Computed values

LaPd2O4 (I41/a); DFT-r2SCAN; magnetic moment per atom: 0.06 μ_B/atom
Sc₂CrTeO₈ (Cmmm, #65); DFT-r2SCAN; magnetic moment per atom: 0.00 μ_B/atom
hematophanite (Pb₄Fe₃O₈Cl); r²SCAN+U; magnetic moment per atom: 0.00 μ_B/atom
SrPdF₅ (C2/c, #15); DFT-r2SCAN; magnetic moment per atom: 0.00 μ_B/atom